GFN1-xTB (tight binding) run on In3P2As (I-4m2) finished: elastic stiffness coefficient c44 = 26.01 GPa, Poisson's ratio from the Hill-averaged bulk and shear moduli = 0.351, aggregate compressional wave velocity VP = 4.280 km s⁻¹, polycrystalline shear wave velocity = 2.051 km s⁻¹, Debye temperature ΘD from the average sound velocity = 228.7 K
MACE-MPA-0 (machine-learned potential) run on Sn2ZrTiO6 (R3m) finished: elastic stiffness coefficient c44 = 11.92 GPa, Γ-point frequency of the computational cell's topmost phonon branch = 728.7 cm^-1, Poisson's ratio from the Hill-averaged bulk and shear moduli = 0.404, aggregate compressional wave velocity VP = 4.763 km s⁻¹, polycrystalline shear wave velocity = 1.915 km s⁻¹, Debye temperature ΘD from the average sound velocity = 265.7 K